Simulation summary

Q: What does r2SCAN shifted to the HSE06 gap give for Rb3EuF6 (space group R-3m)?
A: The static refractive index n(0) is 1.35, the high-frequency dielectric constant ε∞ is 1.82, the real part of the complex refractive index at 589 nm is 1.35, the double refraction at long wavelengths is 0.006, the optical birefringence at 589 nm is 0.006 and the Abbe number is 120.

Q: What does r2SCAN shifted to the HSE06 gap give for LiYZnP2 (space group P3m1)?
A: The static refractive index n(0) is 3.24, the high-frequency dielectric constant ε∞ is 10.5, the real part of the complex refractive index at 589 nm is 4.13, the double refraction at long wavelengths is 0.032, the optical birefringence at 589 nm is 0.103 and the direct absorption edge (α = 1 μm⁻¹) is 2.17 eV.

Task: estimate the r2SCAN shifted to the HSE06 gap result for CsB5O8 (space group P21/c).
Answer: static refractive index n(0) 1.56, high-frequency dielectric constant ε∞ 2.42, real part of the complex refractive index at 589 nm 1.57, double refraction at long wavelengths 0.064, optical birefringence at 589 nm 0.066 and Abbe number 80

Q: What does r2SCAN+rVV10 shifted to the HSE06 gap give for Rb4Y3PuSe8 (space group R-3m)?
A: The static refractive index n(0) is 2.19, the high-frequency dielectric constant ε∞ is 4.79, the real part of the complex refractive index at 589 nm is 2.30, the double refraction at long wavelengths is 0.120, the optical birefringence at 589 nm is 0.171 and the direct absorption edge (α = 1 μm⁻¹) is 2.50 eV.

Q: What does r2SCAN+rVV10 shifted to the HSE06 gap give for Cs2LiCaBr5 (space group Cmc21)?
A: The static refractive index n(0) is 1.70, the high-frequency dielectric constant ε∞ is 2.88, the real part of the complex refractive index at 589 nm is 1.72, the double refraction at long wavelengths is 0.013, the optical birefringence at 589 nm is 0.015 and the Abbe number is 38.

Q: What does r2SCAN+U shifted to the HSE06 gap give for MgV3O8 (space group P21/c)?
A: The static refractive index n(0) is 2.10, the high-frequency dielectric constant ε∞ is 4.41, the real part of the complex refractive index at 589 nm is 2.18, the double refraction at long wavelengths is 0.039, the optical birefringence at 589 nm is 0.043 and the Abbe number is 16.

Task: estimate the r2SCAN+U shifted to the HSE06 gap result for KRa2Cr2F11 (space group I4/mmm).
Answer: static refractive index n(0) 1.49, high-frequency dielectric constant ε∞ 2.21, real part of the complex refractive index at 589 nm 1.50, double refraction at long wavelengths 0.009, optical birefringence at 589 nm 0.009 and Abbe number 81

Task: estimate the r2SCAN shifted to the HSE06 gap + SOC result for Bi3InSe6 (space group Cmc21).
Answer: static refractive index n(0) 4.10, high-frequency dielectric constant ε∞ 16.8, real part of the complex refractive index at 589 nm 4.29, double refraction at long wavelengths 0.276, optical birefringence at 589 nm 0.192 and direct absorption edge (α = 1 μm⁻¹) 1.12 eV

Q: What does r2SCAN+rVV10 shifted to the HSE06 gap give for TlIn2AcBr6 (space group R3)?
A: The static refractive index n(0) is 2.12, the high-frequency dielectric constant ε∞ is 4.48, the real part of the complex refractive index at 589 nm is 2.23, the double refraction at long wavelengths is 0.019, the optical birefringence at 589 nm is 0.048 and the Abbe number is 13.

Task: estimate the r2SCAN+U shifted to the HSE06 gap result for Ca3MnO4 (space group Cmmm).
Answer: static refractive index n(0) 1.88, high-frequency dielectric constant ε∞ 3.53, real part of the complex refractive index at 589 nm 1.91, double refraction at long wavelengths 0.004, optical birefringence at 589 nm 0.005 and Abbe number 39

Q: What does r2SCAN shifted to the HSE06 gap give for FeU2S5 (space group C2/c)?
A: The static refractive index n(0) is 3.16, the high-frequency dielectric constant ε∞ is 9.96, the real part of the complex refractive index at 589 nm is 4.00, the double refraction at long wavelengths is 0.374, the optical birefringence at 589 nm is 0.868 and the direct absorption edge (α = 1 μm⁻¹) is 1.85 eV.

Task: estimate the r2SCAN shifted to the HSE06 gap + SOC result for BiCuOSe (space group P4/nmm).
Answer: static refractive index n(0) 3.68, high-frequency dielectric constant ε∞ 13.5, real part of the complex refractive index at 589 nm 3.69, double refraction at long wavelengths 0.224, optical birefringence at 589 nm 0.338 and direct absorption edge (α = 1 μm⁻¹) 0.91 eV